DFT results

At the r2SCAN, harmonic level, AlZnIr2 (Fm-3m) (element: Zn) shows a softest optical mode frequency at the Γ point (r2SCAN, negative for an unstable mode) of 156 cm-1, a highest Γ-point phonon frequency without LO-TO splitting (r2SCAN) of 319 cm-1, a lowest cell-doubling phonon frequency (r2SCAN, negative if imaginary) of 95 cm-1, a max. imag. phonon freq. (r2SCAN, listed as negative, 0 if none) of 0 cm-1, a maximum phonon energy ħω_max (r²SCAN) of 358 cm-1 and a mean vibrational frequency from the r²SCAN functional of 195 cm-1.

At the r2SCAN, harmonic level, RuScSb (Pnma) (element: Sb) shows a softest optical mode frequency at the Γ point (r2SCAN, negative for an unstable mode) of 66 cm-1, a highest Γ-point phonon frequency without LO-TO splitting (r2SCAN) of 257 cm-1, a lowest cell-doubling phonon frequency (r2SCAN, negative if imaginary) of 55 cm-1, a max. imag. phonon freq. (r2SCAN, listed as negative, 0 if none) of 0 cm-1, a maximum phonon energy ħω_max (r²SCAN) of 268 cm-1 and a mean vibrational frequency from the r²SCAN functional of 171 cm-1.

At the r2SCAN, harmonic level, half-Heusler CoVGe (element: Ge) shows a softest optical mode frequency at the Γ point (r2SCAN, negative for an unstable mode) of 257 cm-1, a highest Γ-point phonon frequency without LO-TO splitting (r2SCAN) of 300 cm-1, a lowest cell-doubling phonon frequency (r2SCAN, negative if imaginary) of 148 cm-1, a max. imag. phonon freq. (r2SCAN, listed as negative, 0 if none) of 0 cm-1, a maximum phonon energy ħω_max (r²SCAN) of 378 cm-1 and a mean vibrational frequency from the r²SCAN functional of 241 cm-1.

According to r2SCAN, harmonic, YB6 (Pm-3m) (element: Y, at: X) has a softest optical mode frequency at the Γ point (r2SCAN, negative for an unstable mode) of 117 cm-1, a highest Γ-point phonon frequency without LO-TO splitting (r2SCAN) of 1346 cm-1, a lowest cell-doubling phonon frequency (r2SCAN, negative if imaginary) of 10 cm-1, a max. imag. phonon freq. (r2SCAN, listed as negative, 0 if none) of 0 cm-1, a maximum phonon energy ħω_max (r²SCAN) of 1346 cm-1 and a mean vibrational frequency from the r²SCAN functional of 607 cm-1.

At the r2SCAN, harmonic level, TaSmBa2O6 (R-3) shows a softest optical mode frequency at the Γ point (r2SCAN, negative for an unstable mode) of 21 cm-1, a highest Γ-point phonon frequency without LO-TO splitting (r2SCAN) of 807 cm-1, a lowest cell-doubling phonon frequency (r2SCAN, negative if imaginary) of 58 cm-1, a max. imag. phonon freq. (r2SCAN, listed as negative, 0 if none) of 0 cm-1, a maximum phonon energy ħω_max (r²SCAN) of 807 cm-1 and a mean vibrational frequency from the r²SCAN functional of 270 cm-1.

According to r2SCAN, harmonic, MgHoO3 (Pnma) (element: O) has a softest optical mode frequency at the Γ point (r2SCAN, negative for an unstable mode) of 61 cm-1, a highest Γ-point phonon frequency without LO-TO splitting (r2SCAN) of 588 cm-1, a lowest cell-doubling phonon frequency (r2SCAN, negative if imaginary) of 54 cm-1, a max. imag. phonon freq. (r2SCAN, listed as negative, 0 if none) of 0 cm-1, a maximum phonon energy ħω_max (r²SCAN) of 600 cm-1 and a mean vibrational frequency from the r²SCAN functional of 314 cm-1.

According to r2SCAN+D4, harmonic, TiS2C2N2Cl2 (P-1) has a softest optical mode frequency at the Γ point (r2SCAN, negative for an unstable mode) of 46 cm-1, a highest Γ-point phonon frequency without LO-TO splitting (r2SCAN) of 2082 cm-1, a lowest cell-doubling phonon frequency (r2SCAN, negative if imaginary) of 25 cm-1, a max. imag. phonon freq. (r2SCAN, listed as negative, 0 if none) of 0 cm-1, a maximum phonon energy ħω_max (r²SCAN) of 2156 cm-1 and a mean vibrational frequency from the r²SCAN functional of 416 cm-1.

At the r2SCAN, harmonic level, MgPdSn (F-43m) shows a softest optical mode frequency at the Γ point (r2SCAN, negative for an unstable mode) of 153 cm-1, a highest Γ-point phonon frequency without LO-TO splitting (r2SCAN) of 226 cm-1, a lowest cell-doubling phonon frequency (r2SCAN, negative if imaginary) of 68 cm-1, a max. imag. phonon freq. (r2SCAN, listed as negative, 0 if none) of 0 cm-1, a maximum phonon energy ħω_max (r²SCAN) of 235 cm-1 and a mean vibrational frequency from the r²SCAN functional of 148 cm-1.

According to r2SCAN, harmonic, Al3Pt2 (P-3m1) has a softest optical mode frequency at the Γ point (r2SCAN, negative for an unstable mode) of 113 cm-1, a highest Γ-point phonon frequency without LO-TO splitting (r2SCAN) of 358 cm-1, a lowest cell-doubling phonon frequency (r2SCAN, negative if imaginary) of 67 cm-1, a max. imag. phonon freq. (r2SCAN, listed as negative, 0 if none) of 0 cm-1, a maximum phonon energy ħω_max (r²SCAN) of 402 cm-1 and a mean vibrational frequency from the r²SCAN functional of 212 cm-1.

According to r2SCAN, harmonic, CaH2F2 (Pa-3) has a softest optical mode frequency at the Γ point (r2SCAN, negative for an unstable mode) of 133 cm-1, a highest Γ-point phonon frequency without LO-TO splitting (r2SCAN) of 4560 cm-1, a lowest cell-doubling phonon frequency (r2SCAN, negative if imaginary) of 38 cm-1 and a maximum phonon energy ħω_max (r²SCAN) of 4560 cm-1.

At the r2SCAN, harmonic level, ThYSbTe (P4/mmm) shows a softest optical mode frequency at the Γ point (r2SCAN, negative for an unstable mode) of 42 cm-1, a highest Γ-point phonon frequency without LO-TO splitting (r2SCAN) of 165 cm-1, a lowest cell-doubling phonon frequency (r2SCAN, negative if imaginary) of 28 cm-1, a max. imag. phonon freq. (r2SCAN, listed as negative, 0 if none) of 0 cm-1, a maximum phonon energy ħω_max (r²SCAN) of 165 cm-1 and a mean vibrational frequency from the r²SCAN functional of 105 cm-1.

According to r2SCAN, harmonic, Pa2CN2 (P-3m1) has a softest optical mode frequency at the Γ point (r2SCAN, negative for an unstable mode) of 105 cm-1, a highest Γ-point phonon frequency without LO-TO splitting (r2SCAN) of 572 cm-1, a lowest cell-doubling phonon frequency (r2SCAN, negative if imaginary) of 61 cm-1, a max. imag. phonon freq. (r2SCAN, listed as negative, 0 if none) of -43 cm-1 and a maximum phonon energy ħω_max (r²SCAN) of 649 cm-1.